First-principles data

EAM (force field) run on TaTiW4 (C2/m) finished: volume = 16 Å³/atom